Si0.5Ge0.5(100)-(2×1), with one H on each dimer atom, etch step (*Ge)2(*SiH)GeH + Cl2(g) → (*Ge)2GeHCl + *SiHCl (Cl2 breaking the Ge-Si dimer bond), 1.22 nm² cell
functional: transition-state theory on r²SCAN+rVV10
remark: this method missed its lab check on barriers; a lower path may exist; one random arrangement of the alloy
lg(r/s⁻¹) per free surface site at 25 °C, starting from the gas at a pressure of 1 Torr: 1.6
lg(r/s⁻¹) per free surface site at 250 °C, starting from the gas at a pressure of 1 Torr: 2.2
lg(r/s⁻¹) per free surface site at 600 °C, starting from the gas at a pressure of 1 Torr: 2.7
log10 of the kinetic constant in s⁻¹ for the adsorbed molecule passing over the barrier at 25 °C: 7.5
log10 of the kinetic constant in s⁻¹ for the adsorbed molecule passing over the barrier at 250 °C: 9.6
log10 of the kinetic constant in s⁻¹ for the adsorbed molecule passing over the barrier at 600 °C: 10.8

amorphous SiO$_{2}$ with an areal OH density of 4.1 groups/nm², reaction O-H* + SiMe3Cl → O-SiMe3* + HCl (first ligand exchange), 1.45 nm² slab cell
functional: transition-state theory on rev-vdW-DF2//r²SCAN+rVV10
remark: r2SCAN+rVV10 missed its lab check on barriers; one patch of a glass that a learned potential made; the reference surface relaxed to a lower form
log rate (base 10, s⁻¹ per free site) with the gas at 1 Torr as the initial state, at 100 °C: -7.4
log rate (base 10, s⁻¹ per free site) with the gas at 1 Torr as the initial state, at 200 °C: -5.9
log rate (base 10, s⁻¹ per free site) with the gas at 1 Torr as the initial state, at 300 °C: -4.8
log rate (base 10, s⁻¹ per free site) with the gas at 1 Torr as the initial state, at 400 °C: -4.0
log10[k(100 °C)/s⁻¹], starting from the adsorbed state: -6.0
log10[k(200 °C)/s⁻¹], starting from the adsorbed state: -2.4

Cl-covered Si(111), reaction AsH3(g) + Cl* → AsH2* + HCl(g) (exchange with a surface group; the two bonds swap partners) at a surface Si atom, 1.15 nm² cell
functional: transition-state theory on RPBE//r²SCAN+rVV10
remark: not checked against measurements
lg(r/s⁻¹) per vacant site for reaction from the gas phase at 400 °C and 1 Torr: -23.4
lg(r/s⁻¹) per vacant site for reaction from the gas phase at 600 °C and 1 Torr: -17.5
lg(r/s⁻¹) per vacant site for reaction from the gas phase at 800 °C and 1 Torr: -13.8
lg(r/s⁻¹) per vacant site for reaction from the gas phase at 1000 °C and 1 Torr: -11.2

β-Si3N4(0001) with 6.0 NH2 and 6.0 NH per nm², reaction N-SiH2I* + NH2 → N-SiHI* + NH3 (hydrogen abstraction by a radical; following N-H* + SiH2I2 → N-SiH2I* + HI; the grafted Si is bonded to one NH of the surface), 1.50 nm² cell
functional: transition-state theory on HSE06-D3(BJ)//r²SCAN+rVV10 with a ωB97M-V cluster correction
remark: not checked against measurements
lg(r/s⁻¹) per vacant site for reaction from the gas phase at 100 °C and 1 Torr: 3.0
lg(r/s⁻¹) per vacant site for reaction from the gas phase at 200 °C and 1 Torr: 3.1
lg(r/s⁻¹) per vacant site for reaction from the gas phase at 300 °C and 1 Torr: 3.1
lg(r/s⁻¹) per vacant site for reaction from the gas phase at 400 °C and 1 Torr: 3.2
base-10 log of the elementary-step rate constant, in s⁻¹, from the adsorbed initial state at 100 °C: 9.1
base-10 log of the elementary-step rate constant, in s⁻¹, from the adsorbed initial state at 200 °C: 9.6

otherwise H-covered 4H-SiC(000-1) with bilayer steps, reaction SiHCl3(g) → SiHCl2* + Cl* (dissociative adsorption) at two neighbouring atoms of a step's edge (bare Si and bare Si), 2.62 nm² cell
functional: transition-state theory on rev-vdW-DF2//r²SCAN+rVV10
remark: r2SCAN+rVV10 missed its lab check on barriers; a lower path may exist; a spin crossing wasn't calculated; a structure isn't fully relaxed; its electronic state is in doubt
log rate (base 10, s⁻¹ per free site) with the gas at 1 Torr as the initial state, at 1100 °C: 3.0
log rate (base 10, s⁻¹ per free site) with the gas at 1 Torr as the initial state, at 1350 °C: 3.0
log rate (base 10, s⁻¹ per free site) with the gas at 1 Torr as the initial state, at 1600 °C: 3.0

Cl/Ge(111), reaction GeH4(g) + Cl* → H* + GeH3Cl(g) (exchange with a surface group; the two bonds swap partners) at a surface Ge atom, 1.25 nm² slab cell
functional: transition-state theory on HSE06-D3(BJ)//r²SCAN+rVV10 with a ωB97M-V cluster correction
remark: not checked against measurements
log rate (base 10, s⁻¹ per free site) with the gas at 1 Torr as the initial state, at 300 °C: -14.2
log rate (base 10, s⁻¹ per free site) with the gas at 1 Torr as the initial state, at 400 °C: -11.7
log rate (base 10, s⁻¹ per free site) with the gas at 1 Torr as the initial state, at 500 °C: -9.8
log10[k(300 °C)/s⁻¹], starting from the adsorbed state: -6.8